formula  system  method  remark  isotropic ¹⁷O hyperfine coupling a [MHz]  axial ¹⁷O hyperfine coupling b (A∥ = a + 2b) [MHz]
low quartz (O2Si)  O–Hf defect pair (O(i)–Hf(Si)), charge -1, spin 1/2, about C1 symmetry, nucleus: O with 2 Si at 1.59 to 1.61 Å, 2.61 Å from the atom with the most spin  r2SCAN on HSE06 geometries  in a test radical the isotropic part was over 25% off the all-electron value  -14.1  -3.38